First-principles data

[transition-state theory on rev-vdW-DF2//r2SCAN+rVV10 (no better than guessing on published processes)] bare Mo(110) versus amorphous SiO2 with 4.1 OH per nm², initial uptake of tricarbonyl(trimethylenemethane)ruthenium after the inhibitor pyridine (100 Pa; a layer with a one-molecule gap in each cell wherever it stays), precursor at 10 Pa (remark: this method missed its lab check on sticking probabilities; first steps on ideal surfaces, not a film's selectivity; one patch of a glass that a learned potential made; the reference surface relaxed to a lower form; the slab has a lower form; this approach missed its lab check on selectivity; uptake on Mo(110) is rough): log10 of the ratio of the uptake rate on Mo(110) to that on SiO2 at 150 °C = -4.5
[LAK on r2SCAN geometries] amorphous Ga2O3, Ga atom (bonded to 4 O; 3.45 Å from the defect) at an O vacancy holding one H (charge +1; as H on metal; the missing O was bonded to 3 Ga; nearest metals Ga at 1.8 Å, Ga at 1.8 Å, Ga at 2.6 Å, Ga at 3.1 Å and Ga at 3.4 Å) (remark: such values missed their lab check; a learned potential made the glass): ⁷¹Ga quadrupolar coupling constant C_Q = 15.5 MHz
[ωB97M-V//ωB97X-D3(BJ)] gas-phase ion-pair dissociation e⁻ + Mo(O)HCl → MoOCl⁺ + H⁻ + e⁻ (remark: not checked against measurements): thermochemical onset at 0 K = 10.44 eV
[r2SCAN+rVV10] 2-atom Al nanocluster on the hydroxylated α-Al2O3(0001) surface carrying 15.3 bridging OH per nm², unreacted with the surface (remark: this method missed its lab check): energy of the heaped or upright form less the flat-lying form = -0.06 eV
[transition-state theory on rev-vdW-DF2//r2SCAN+rVV10] InF3 (01-12), ligand transfer F* + Si(CH3)4 → CH3* + SiF(CH3)3, which hands CH3 to a top In atom (originally bonded to 6 F), 1.17 nm² cell (remark: r2SCAN+rVV10 missed its lab check on barriers; a lower path may exist): log10 of the rate coefficient in s⁻¹ for crossing the activation barrier from the adsorbed state, 150 °C = 3.8, log10 of the rate coefficient in s⁻¹ for crossing the activation barrier from the adsorbed state, 250 °C = 5.5, log10 of the rate coefficient in s⁻¹ for crossing the activation barrier from the adsorbed state, 350 °C = 6.6
[RPBE//rev-vdW-DF2] CHC(O)CCO adsorbed on Ir(211) (remark: the same calculation in rev-vdW-DF2 missed its lab check): ΔEf (vs. CH4(g), H2O(g), H2(g)) = 6.85 eV
[scalar-relativistic r2SCAN] an isolated pair of neutral He and Cd atoms, lowest electronic state found, positive if the Cd end is positive: electric dipole moment at an internuclear distance of 0.7 Å = -2.84 D, electric dipole moment at an internuclear distance of 0.8 Å = -3.80 D, electric dipole moment at an internuclear distance of 0.9 Å = -4.46 D, electric dipole moment at an internuclear distance of 1 Å = -4.64 D, electric dipole moment at an internuclear distance of 1.1 Å = -4.51 D, electric dipole moment at an internuclear distance of 1.2 Å = -4.25 D
[HSE06 on r2SCAN geometries] amorphous indium gallium zinc oxide with an atomic ratio of In:Ga:Zn = 3:1:1, O atom (bonded to 3 In; 3.92 Å from the defect) at an O vacancy holding one H (charge +1; as H on metal; the missing O was bonded to 2 In and 1 Ga; nearest metals Ga at 1.6 Å, In at 2.2 Å, In at 2.6 Å, In at 3.2 Å and In at 3.6 Å) (remark: such values missed their lab check; a learned potential made the glass): ¹⁷O quadrupole coupling constant (C_Q) = -2.21 MHz